DFT results

[r2SCANh] Sr2YBiO6 [Pn-3]: total magnetic moment per atom = 0.00 μ_B/atom
[r2SCAN+rVV10] K2AuGa [R3m, No. 160]: total magnetic moment per atom = 0.00 μ_B/atom
[r2SCAN] CaBe2N2 [I4/mcm, No. 140]: total magnetic moment per atom = 0.00 μ_B/atom
[r2SCAN+rVV10] BaAg6Sn2 [R-3m, No. 166]: total magnetic moment per atom = 0.00 μ_B/atom
[r2SCAN] SrLa8Ir4 [I4/m, No. 87]: total magnetic moment per atom = 0.00 μ_B/atom
[rev-vdW-DF2] CdI [P-3m1, No. 164]: total magnetic moment per atom = 0.00 μ_B/atom
[r2SCAN+rVV10] In2Ti2O7 [C2/m, No. 12]: total magnetic moment per atom = 0.00 μ_B/atom
[r2SCAN] Sr16Al24O48Se3S [F-43m, No. 216]: total magnetic moment per atom = 0.00 μ_B/atom
[r2SCAN+rVV10] La5Pb3 [P6_3/mcm, No. 193]: total magnetic moment per atom = 0.36 μ_B/atom
[r2SCAN+rVV10] LiPrP [P6_3/mmc, No. 194] (remark: 4f moments left out): total magnetic moment per atom = 0.19 μ_B/atom
[r2SCAN] Bi7NbSi8O28 [P1, No. 1] (remark: the magnetic order is undecided): total magnetic moment per atom = 0.05 μ_B/atom
[HSE06] CuGeAsS [Cc, No. 9]: total magnetic moment per atom = 0.00 μ_B/atom